Simulation summary

Calculations on the (110) face of tetragonal Sc1 Zn2 Zr1 in P4/mmm, #123 (slab thickness = 6.9 Å) with PET-OMAD-S (machine-learned potential) yield a surface formation energy of 1.52 J/m².
Calculations on the (110) surface of V3Rh2 in I4/mmm (8.3 Å film) with hybrid DFT (HSE06) (remark: doubtful: it includes the strain energy of another functional's geometry) yield a surface formation energy of 2.64 J/m².
Calculations on the (11-20) surface of CrNbCN in R3m (4.6 Å film) with PET-OMat-S (machine-learned potential) yield a surface formation energy of 2.36 J/m².
Calculations on the (101̄1) face of rhombohedral Co1 Fe2 Mn2 in R3̄m, #166 (slab thickness = 6.3 Å) with DFT (r2SCAN) (remark: doubtful) yield a surface formation energy of 0.47 J/m².